Calculated properties

PET-MAD-S 1.6 (machine-learned potential) run on ordered W0.5Mo0.5Se0.5Te1.5 [P3m1], neutral W_Mo, 24-atom supercell, elemental reference states (remark: doubtful: it includes the strain energy of another functional's geometry) finished: energy of formation = 0.72 eV